When the Ca-Au compound Ca₅Au₄ in P2₁/c, No. 14 (at the r2SCAN equilibrium geometry, lattice constants ordered c < a < b) is calculated with PBEsol + Boltzmann transport with a constant mean free path (remark: not checked against measurements), the transverse orbital magnetoresistance Δρ/ρ at Bλ = 100 T nm (averaged over three axes) is 5.0 %, the transverse orbital magnetoresistance Δρ/ρ at Bλ = 1000 T nm (averaged over three axes) is 97 %, the longitudinal orbital magnetoresistance Δρ/ρ at Bℓ = 100 T nm, averaged over three axes is 3.0 % and the longitudinal orbital magnetoresistance Δρ/ρ at Bℓ = 1000 T nm, averaged over three axes is 38 %.

When the reaction Zr* + 4 F* + 3 Sn(acac)2(g) → Zr vacancy + ZrF(acac)3(g) + 3 SnF(acac)(g) at a top Zr atom (originally bonded to already come out onto the surface, 6.4 Å from its site, and has 6 F) on fluorinated monoclinic ZrO2(-111), with 18.0 F per nm² (in a rebuilt form of the surface, 1.33 nm² cell) is calculated with ωB97M-V//r²SCAN+rVV10 (remark: r2SCAN+rVV10 missed its lab check on which materials etch; the surface has many rebuilt forms, and lower ones may exist; the surface is metastable, as it has a lower form), the net reaction energy per atom removed is 1.68 eV.

When interstitial N in beta-Si3N4 in P63/m (charge 0, spin 1/2, about Cs symmetry, nucleus: N with 1 N at 1.31 Å and 2 Si at 1.68 to 1.83 Å, part of the defect and with the most spin) is calculated with r²SCAN on HSE06 geometries (remark: in a test radical the isotropic part was over 25% off the all-electron value), the ¹⁴N isotropic hyperfine coupling constant is 24.3 MHz and the dipolar hyperfine coupling T of ¹⁴N (A∥ = A_iso + 2T) is 24.2 MHz.

We ran r²SCAN+rVV10 on a C atom (in a molecule with no bond to the surface; bonded to 3 H and C; one of 4 alike) of intact adsorbed Si(OEt)4 on α-cristobalite SiO2(101) with 4.9 single silanols per nm² (coverage 0.61 per nm²) and found that its internuclear distance of the carbon-hydrogen bond is 1.09 Å, its carbon–carbon bond length is 1.51 Å and its z − z(top heavy atom of the adsorbate-free surface) is 1.9 Å.

We ran HSE06 on r²SCAN geometries on an In atom (bonded to 6 O at 2.05 to 2.56 Å) in low-density non-crystalline InGaZnO₄ (mass density 5.24 g/cm³) (no defects, quench #5) (remark: such values missed their lab check, which had only other elements; a learned potential made the glass) and found that its quadrupole coupling constant C_Q of ¹¹⁵In is -261 MHz.

When rocksalt-structured Al₀.₇₅Sc₀.₂₅N with 8.33% of its cation sites taken by Zn and 8.33% by Si (fully relaxed, single Al₂₈Sc₁₂Si₄Zn₄N₄₈ SQS) is calculated with HSE06 on r²SCAN+rVV10 geometries (remark: not checked against measurements), the ΔEv relative to wurtzite (anion alignment) is 1.22 eV and the E_CBM − E_CBM(wurtzite), aligned at the anions is -0.30 eV.

When hexafluoroacetylacetone (enol) adsorbed on bare Ge(100), with buckled dimers (p(2×2)) (molecular adsorption, coverage 0.78 nm⁻²) is calculated with r²SCAN+rVV10, the shortest bond from adsorbate C to surface Ge is 2.06 Å, the shortest bond from adsorbate O to surface Ge is 1.89 Å, the largest adsorption-induced change in C-C bond length is 0.124 Å, the largest C-O bond length change upon adsorption is 0.119 Å and the largest O-H bond length change upon adsorption is -0.043 Å.

When a surface Ti atom (bonded to H and 8 Si; 0.1 Å below the adsorbate-free surface's top heavy atom) beside intact adsorbed acetone on clean C54-TiSi₂(001) (surface concentration Γ = 0.64 nm⁻²) is calculated with RPBE ΔSCF on r²SCAN+rVV10 geometries (remark: its lab check passed, but had no case like this; the thin slab distorts; the surface is metastable, as it has a lower form), the XPS chemical shift of Ti 2p3/2 from the substrate component is 0.32 eV.

We ran ωB97M-V//ωB97X-D3(BJ) on the gas-phase ion-pair dissociation e⁻ + InF₃ → InF₂⁺ + F⁻ + e⁻ (remark: not checked against measurements) and found that its thermodynamic energy threshold E_thr at 0 K is 10.01 eV.

We ran HSE06 on r²SCAN+rVV10 geometries on antipolar orthorhombic (Pbca) HfO₂ doped with 3.12 cat.% Mg, charge-compensated by oxygen vacancies on 1.56% of the O sites (film constrained in plane to the (111) net of the polar phase, biaxially strained by 0%, own lowest-energy orientation, alloy modeled by one Hf₃₁MgO₆₃ SQS) (remark: not checked against measurements) and found that its computed band gap (counting any defect levels) is 5.5 eV.

We ran rev-vdW-DF2 on adsorbed Mo(NH₃)(CO)₃ on β-phase Mo₂N(001) with a mixed Mo–N termination and found that its shortest Mo–N bond length between adsorbate and surface is 2.20 Å, its shortest adsorbate-surface Mo-Mo bond length is 2.75 Å, its shortest C–Mo bond length between adsorbate and surface is 2.00 Å, its shortest O–Mo bond length between adsorbate and surface is 2.26 Å, its longest Mo–C bond in the adsorbed species is 2.13 Å and its longest C–O bond in the adsorbed species is 1.36 Å.

We ran B3LYP-D4/C-PCM with no outer waters on aqueous-phase [La(NH₃)(H₂O)₇]3+ (square antiprismatic, singlet) and found that its harmonic wavenumber of the highest-frequency mode is 3840 1/cm.

When the gas-phase reaction GeMe4 → GeMe3 + Me is calculated with ωB97M-V//PBE0-D3(BJ), the bond strength as the dissociation enthalpy at T = 298 K is 337.6 kJ/mol, the reaction Gibbs free energy at 298 K and 1 bar is 286 kJ/mol, the reaction Gibbs free energy at 500 K and 1 bar is 251 kJ/mol and the reaction Gibbs free energy at 700 K and 1 bar is 216 kJ/mol.

When the gas-phase reaction LuBr3 → LuBr2 + Br is calculated with a collision-limit estimate on CCSD(T)//PBE0-D3(BJ) (remark: not checked against measurements), the log10 of the upper limit to the high-pressure-limit rate constant (s⁻¹) at 200 °C is -31.4, the log10 of the upper limit to the high-pressure-limit rate constant (s⁻¹) at 300 °C is -22.9 and the log10 of the upper limit to the high-pressure-limit rate constant (s⁻¹) at 400 °C is -16.9.

We ran r²SCAN + transition-state theory with r²SCAN vibrations on molybdenum–silicon divacancy in Mo₃Si (molybdenum silicide) in Pm3̄n, No. 223 (remark: this method missed its lab check on diffusion in compounds) and found that its base-10 logarithm of the defect diffusivity in cm²/s at 300 °C is -18.9.

When Be-doped polar orthorhombic ZrO₂ (Pca2₁) with Be on 3.12% of cation sites and charge-compensating vacancies on 1.56% of O sites (no applied stress, random alloy modelled by one Zr₃₁BeO₆₃ SQS, single-domain, axis convention: 1 the longest axis, 3 parallel to P on the fluorite-referenced branch) is calculated with HSE (remark: not checked against measurements), the piezoelectric constant e33 is -2.31 C/m2, the piezoelectric constant e31 is -1.71 C/m2, the piezoelectric constant e32 is -2.38 C/m2, the piezoelectric constant e15 is 0.13 C/m2 and the piezoelectric constant e24 is 0.70 C/m2.